We ran DD-PBE0 on HSE06 geometries on the oxygen–vacancy complex (OC–VSi) in 3C-SiC (space group F-43m) (3C polytype, charge +1, spin 3/2, about C3v symmetry, nucleus: C with 3 Si at 1.84 to 1.85 Å, with the most spin, mean of 3 alike) (remark: a state with opposed spins is lower; not HSE06's ground state) and found that its carbon-13 contact hyperfine coupling is 32.3 MHz, its axial component b of the carbon-13 hyperfine tensor (A∥ = a + 2b) is 21.1 MHz and its local spin population from Voronoi analysis is 0.752 electrons. We ran PBEsol on HSE06 geometries on a hydrogen interstitial (H_{i}) in cubic diamond (C) (charge 0, spin 1/2, about D3d symmetry, nucleus: C with 4 C at 1.52 to 1.54 Å, 3.68 Å from the atom with the most spin, mean of 6 alike) and found that its carbon-13 contact hyperfine coupling is 9.33 MHz, its axial component b of the carbon-13 hyperfine tensor (A∥ = a + 2b) is 0.84 MHz and its local spin population from Voronoi analysis is 0.007 electrons.